Calculated properties

| Compound | Space group | System | Functional | Result |
|---|---|---|---|---|
| ilmenite-type lithium niobate | R-3 | (11-20) biaxial strain, ε = +1% | GGA-PBEsol | energy relative to the unstrained cell 1.016 meV/atom; mean in-plane stress, positive in tension 1.442 GPa |
| Bi2BrISe2 | Pm | uniaxially strained by +1.6% along [001] | MACE-MPA-0+D3(BJ) (machine-learned potential) | energy relative to the unstrained cell 0.791 meV/atom; uniaxial stress, positive in tension 0.483 GPa |
| wurtzite InN | P63mc | -2.4% uniaxial strain along [11-20] | GFN1-xTB (tight binding) | energy relative to the unstrained cell 2.627 meV/atom; uniaxial stress, positive in tension -1.999 GPa |
| MgBi4O8 (magnesium bismuth oxide) | P-1 | (001) biaxial strain, ε = -2% | r²SCAN | energy relative to the unstrained cell 6.819 meV/atom; mean in-plane stress, positive in tension -3.684 GPa |
| boron nitride | F-43m | (111) biaxial strain, ε = +1% | PET-OMAD-S (machine-learned potential) | energy relative to the unstrained cell 3.446 meV/atom; mean in-plane stress, positive in tension 9.312 GPa |
| Sc2PbSnO6 (scandium lead tin oxide) | R3 | (0001) plane strained biaxially by +3%, remaining dimensions unchanged | optB88-vdW | energy relative to the unstrained cell 25.34 meV/atom; mean in-plane stress, positive in tension 9.934 GPa |
| In2LiSbTe2 | I-4m2 | (110) plane strained biaxially by +1.5%, remaining dimensions unchanged | r²SCAN | energy relative to the unstrained cell 3.053 meV/atom; mean in-plane stress, positive in tension 0.924 GPa |
| Pb3SSnTe3 | R3m | uniaxially strained by -2% along [0001] | r2SCAN+rVV10 | energy relative to the unstrained cell 1.671 meV/atom; uniaxial stress, positive in tension -0.849 GPa |
| Mg2Si | Fm-3m | -1% uniaxial strain along [111] | vdW-DF-C09 | energy relative to the unstrained cell 0.754 meV/atom; uniaxial stress, positive in tension -1.115 GPa |
| sodium yttrium oxide | P63/mmc | uniaxially strained by +2% along [11-20] | TM | energy relative to the unstrained cell 3.050 meV/atom; uniaxial stress, positive in tension 3.752 GPa |
| Ga2SeTe | R3m | (0001) biaxial strain, ε = -1.5% | rev-vdW-DF2 | energy relative to the unstrained cell 4.039 meV/atom; mean in-plane stress, positive in tension -1.415 GPa |
| MgTe | F-43m | -3.6% uniaxial strain along [001] | PET-OMat-S+D3(BJ) (machine-learned potential) | energy relative to the unstrained cell 1.534 meV/atom; uniaxial stress, positive in tension -0.474 GPa |
| MgZn2O3 (magnesium zinc oxide) | P3m1 | (0001) biaxial strain, ε = +1% | BEEF-vdW | energy relative to the unstrained cell 1.484 meV/atom; mean in-plane stress, positive in tension 2.370 GPa |
| antiperovskite Ca3SnO | Pm-3m | -4.5% uniaxial strain along [111] | r²SCAN | energy relative to the unstrained cell 19.36 meV/atom; uniaxial stress, positive in tension -6.254 GPa |
| Sc4Co | I4/m | -0.5% biaxial strain in the (100) plane | MACE-MPA-0 (machine-learned potential) | energy relative to the unstrained cell 0.202 meV/atom; mean in-plane stress, positive in tension -0.312 GPa |
| CdMgSSe | Pmm2 | (001) plane strained biaxially by -2.25%, remaining dimensions unchanged | r2SCAN+D4 | energy relative to the unstrained cell 12.27 meV/atom; mean in-plane stress, positive in tension -4.556 GPa |